CaNi2Ga in P63/mmc, hexagonal / r2SCAN+rVV10 / formation energy from the elements -0.36 eV/atom
KMoN2F4 in Cm / r2SCAN+U / volume per atom 15.8 Å³/atom
UPd2Ga in Pnma / DFT (r2SCAN) / crystallographic density D_x 11.49 g cm⁻³ / decomposition energy (negative if stable) 3 meV per atom / E_coh 4.74 eV/atom / DOS at E_F 0.64 per eV per atom
CaMnGe2O6 in C2/c, monoclinic / DFT (r2SCAN) / crystallographic density D_x 4.51 g cm⁻³ / decomposition energy (negative if stable) -7 meV per atom / E_coh 5.24 eV/atom
NbIr in P4/mmm / DFT (PBE) / crystallographic density D_x 14.74 g cm⁻³ / decomposition energy (negative if stable) -11 meV per atom / E_coh 7.70 eV/atom / DOS at E_F 0.82 per eV per atom [expt.: density 15.2 g/cm³ (L1_0)]
Hf3Ir2Pt7 in P4/mmm, tetragonal / DFT (r2SCAN) / crystallographic density D_x 19.91 g cm⁻³ / decomposition energy (negative if stable) 5 meV per atom / E_coh 7.17 eV/atom / DOS at E_F 0.52 per eV per atom
BaCdAs in C2/m, monoclinic / DFT (r2SCAN) / total magnetic moment per atom 0.00 μ_B/atom
WGeP in C2/m, monoclinic / DFT (r2SCAN) / bulk elastic modulus 182 GPa
YPtSi in Pnma / DFT (PBE) / formation energy from the elements -1.21 eV/atom
VMoSeS3 in P3m1, trigonal / r2SCAN+rVV10 (remark: the magnetic order is undecided) / maximum local magnetic moment 0.91 Bohr magnetons / magnetization 0.10 T / energy by which FM order is favored over the best competing order 0.0 meV per magnetic atom
SrCa3Cu2 in Amm2, orthorhombic / DFT (r2SCAN) / crystallographic density D_x 2.91 g cm⁻³ / E_coh 2.70 eV/atom / DOS at E_F 0.73 per eV per atom
Cs3LiSn4 in Cmcm, orthorhombic / DFT (r2SCAN) / formation energy from the elements -0.42 eV/atom